Calculated properties

Crystal & Case & Theory & Remark & Bader effective charge of the reacting Si atom at the reaction's saddle point [e] & Bader effective charge of the reacting H atom at the reaction's saddle point [e] \\
\hline
amorphous SiO2 surface with 1.4 free OH/nm² & etch step (*O)SiF3 + H2O(g) → *OH + SiF3(OH)(g) (H2O breaking the last Si-O back bond; once the site has reacted with 2 HF), Si site with initial Si-F bond lengths of 1.56, 1.57 and 1.58 Å and Si-O of 1.59 Å, cleavage of the 1.59 Å bond, 1.45 nm² surface cell & r2SCAN+rVV10 & one patch of a glass that a learned potential made; one site of one small amorphous model; the surface is metastable, as it has a lower form; charges from the smooth valence density & 3.28 & 0.66 \\